Calculations on AlCo₂Hf₂ (#71) with r2SCAN with spin–orbit coupling yield a magnetic anisotropy energy density of 0.023 MJ/m³ and a magneto-crystalline anisotropy energy E_MCA of 0.0054 meV per magnetic atom.
Calculations on InMoV₂ (#123) with r2SCAN with spin–orbit coupling yield a magnetic anisotropy energy density of -0.28 MJ/m³ and a magneto-crystalline anisotropy energy E_MCA of -0.055 meV per magnetic atom.
Calculations on Al₆CuFe₅ (#65) with r2SCAN with spin–orbit coupling yield a magnetic anisotropy energy density of 0.037 MJ/m³, a magneto-crystalline anisotropy energy E_MCA of 0.0070 meV per magnetic atom, a magnetic anisotropy field HK of 0.40 T, a hardness parameter κ of 0.92 and a theoretical maximum energy product of 11 kJ/m³.
With r2SCAN with spin–orbit coupling, we obtain for Co₈VZr₃ (#160) a magnetic anisotropy energy density of 0.029 MJ/m³.
With r2SCAN with spin–orbit coupling, we obtain for Co₂YSb₂ (#139) a magnetic anisotropy energy density of 0.15 MJ/m³, a magneto-crystalline anisotropy energy E_MCA of 0.046 meV per magnetic atom, a magnetic anisotropy field HK of 1.7 T, a hardness parameter κ of 1.96 and a theoretical maximum energy product of 10 kJ/m³.
Calculations on NH4NaMnP2O7·3H2O (Cc) with r2SCAN with spin–orbit coupling yield a magnetic anisotropy energy density of 0.0033 MJ/m³ and a magneto-crystalline anisotropy energy E_MCA of 0.0046 meV per magnetic atom.
With r2SCAN with spin–orbit coupling, we obtain for Ga₂CrTi₅ (#115) a magnetic anisotropy energy density of 0.055 MJ/m³ and a magneto-crystalline anisotropy energy E_MCA of 0.043 meV per magnetic atom.
With r2SCAN with spin–orbit coupling, we obtain for MnBa₂S₄ (#139) a magnetic anisotropy energy density of -0.088 MJ/m³ and a magneto-crystalline anisotropy energy E_MCA of -0.095 meV per magnetic atom.
With r2SCAN with spin–orbit coupling, we obtain for RhFeF₆ (#148) a magnetic anisotropy energy density of 0.11 MJ/m³, a magneto-crystalline anisotropy energy E_MCA of 0.067 meV per magnetic atom, a magnetic anisotropy field HK of 0.46 T, a hardness parameter κ of 0.62 and a theoretical maximum energy product of 72 kJ/m³.
Calculations on Sc4Co3Pd (P4/mmm) with r2SCAN with spin–orbit coupling yield a magnetic anisotropy energy density of -0.080 MJ/m³ and a magneto-crystalline anisotropy energy E_MCA of -0.022 meV per magnetic atom.
Calculations on NiMn₂Cr (#123) with r2SCAN with spin–orbit coupling yield a magnetic anisotropy energy density of -0.42 MJ/m³ and a magneto-crystalline anisotropy energy E_MCA of -0.034 meV per magnetic atom.
With r2SCAN with spin–orbit coupling, we obtain for ZrCoRu2C (P4/mmm) a magnetic anisotropy energy density of 0.18 MJ/m³, a magneto-crystalline anisotropy energy E_MCA of 0.072 meV per magnetic atom, a magnetic anisotropy field HK of 2.1 T, a hardness parameter κ of 2.25 and a theoretical maximum energy product of 9 kJ/m³.
Calculations on Zn₂Cu₄MnSc (#123) with r2SCAN with spin–orbit coupling yield a magnetic anisotropy energy density of -0.15 MJ/m³ and a magneto-crystalline anisotropy energy E_MCA of -0.099 meV per magnetic atom.
Calculations on InNi₁₄Ta (#123) with r2SCAN with spin–orbit coupling yield a magnetic anisotropy energy density of 0.34 MJ/m³, a magneto-crystalline anisotropy energy E_MCA of 0.096 meV per magnetic atom, a magnetic anisotropy field HK of 2.0 T, a hardness parameter κ of 1.52 and a theoretical maximum energy product of 37 kJ/m³.
Calculations on IrFe₂Ba₃O₉ (#186) with r2SCAN with spin–orbit coupling yield a magnetic anisotropy energy density of 3.20 MJ/m³ and a magneto-crystalline anisotropy energy E_MCA of 1.4 meV per magnetic atom.
Calculations on Zr4VFe5 (P4/mmm) with r2SCAN with spin–orbit coupling yield a magnetic anisotropy energy density of -0.31 MJ/m³ and a magneto-crystalline anisotropy energy E_MCA of -0.051 meV per magnetic atom.